Computed values

RuCo2IrRh2Al6 (space group Pmm2, #25); r²SCAN; formation energy -0.9 eV per atom
AlBNAs (space group P3m1, #156); r²SCAN; formation energy -0.4 eV per atom
Ca2Ir3Pb (space group R-3m, #166); RPA@r2SCAN; formation energy -0.2 eV per atom
CoOBr (space group Pmmn); r2SCAN+rVV10; formation energy -1.0 eV per atom
Mn4Pd4Pt5 (space group I4/m); PET-OMat-S (machine-learned potential); formation energy -0.3 eV per atom
WPtS4 (space group P-3m1); r2SCAN+rVV10; formation energy -0.5 eV per atom
SnHg2Zn2S5 (space group C2221, #20); r²SCAN; formation energy -0.4 eV per atom
Ba2HfMoO6 (space group Fm-3m, #225); AM05 (remark: doubtful: it includes the strain energy of another functional's geometry); formation energy -2.8 eV per atom
Ni2Zn (space group Immm, #71); MACE-MPA-0 (machine-learned potential); formation energy -0.1 eV per atom
GeSb3 (space group R-3m, #166); SCAN+rVV10; formation energy 0.1 eV per atom
C2H4FNO (space group P-1); r2SCAN+D3(BJ); formation energy -0.7 eV per atom
ScCo2Sn (space group Pm-3m, #221); MACE-MPA-0 (machine-learned potential); formation energy -0.3 eV per atom
InAl4N2As3 (space group I-4m2); LDA; formation energy -0.5 eV per atom
MnFeGa (space group Pnma, #62); r²SCAN; formation energy -0.2 eV per atom
Bi6Se5 (space group C2/m); PBEsol; formation energy -0.2 eV per atom
W3ReMn8 (space group P3m1, #156); PBEsol; formation energy -0.2 eV per atom